CdAuNb6 (Pm-3); r²SCAN; mass per unit volume: 9.95 g cm⁻³; E_hull (compound itself excluded from the hull): 92 meV per atom; cohesive energy: 5.37 eV atom⁻¹; Fermi-level density of states: 1.36 per eV per atom
VNb5Te4 (P4/mmm); r2SCAN+rVV10; mass per unit volume: 7.71 g cm⁻³; cohesive energy: 5.26 eV atom⁻¹; Fermi-level density of states: 0.549 per eV per atom
Rb6OTe2 (P-3m1); r2SCAN+rVV10; mass per unit volume: 4.00 g cm⁻³; cohesive energy: 2.64 eV atom⁻¹
NbKS2 (P6_3/mmc); r²SCAN; mass per unit volume: 4.04 g cm⁻³; E_hull (compound itself excluded from the hull): -5 meV per atom; cohesive energy: 4.69 eV atom⁻¹
wurtzite ZnO (P63mc); r²SCAN; mass per unit volume: 5.72 g cm⁻³; E_hull (compound itself excluded from the hull): -971 meV per atom; cohesive energy: 3.79 eV atom⁻¹; vs experimental value: density 5.675 g/cm³ (zincite, at STP), cohesive energy 3.7563 eV per atom (hexagonal, 0 K)
B3 lithium chloride; r2SCAN+rVV10; mass per unit volume: 1.76 g cm⁻³; E_hull (compound itself excluded from the hull): 23 meV per atom; cohesive energy: 3.57 eV atom⁻¹; vs experimental value: LiCl (Fm-3m): density 2.068 g/cm³ (single crystal, 295 K); LiCl (NaCl type, Fm-3m): cohesive energy 3.58 eV per atom
SmBiP2O8 (P2_1); r²SCAN; mass per unit volume: 6.26 g cm⁻³; E_hull (compound itself excluded from the hull): -1 meV per atom
IrMo3 (Pm-3n); GGA-PBEsol; mass per unit volume: 13.23 g cm⁻³; Fermi-level density of states: 1.22 per eV per atom
YAs2O4I (Amm2); r2SCAN+rVV10; mass per unit volume: 5.22 g cm⁻³; cohesive energy: 4.88 eV atom⁻¹
SnNiTh (F-43m); r²SCAN; mass per unit volume: 9.63 g cm⁻³; E_hull (compound itself excluded from the hull): -107 meV per atom; cohesive energy: 5.35 eV atom⁻¹
AtO3H (P2_12_12_1); r2SCAN+D4; mass per unit volume: 7.83 g cm⁻³; E_hull (compound itself excluded from the hull): 5 meV per atom
RbHSe (R3m); r2SCAN+rVV10; mass per unit volume: 3.25 g cm⁻³; cohesive energy: 2.78 eV atom⁻¹
Ag2CaSr3O6 (Cm); r2SCAN+rVV10; mass per unit volume: 5.69 g cm⁻³; E_hull (compound itself excluded from the hull): 38 meV per atom; cohesive energy: 4.79 eV atom⁻¹; Fermi-level density of states: 0.06 per eV per atom
WNaNF4 (Cc); r²SCAN; mass per unit volume: 4.67 g cm⁻³; E_hull (compound itself excluded from the hull): 4 meV per atom; cohesive energy: 4.91 eV atom⁻¹
Rh5ScGe3 (P6_3/m); r²SCAN; mass per unit volume: 9.35 g cm⁻³; E_hull (compound itself excluded from the hull): 51 meV per atom; cohesive energy: 5.45 eV atom⁻¹; Fermi-level density of states: 0.41 per eV per atom
GaLa3 (Pm-3m); r2SCANh; mass per unit volume: 6.65 g cm⁻³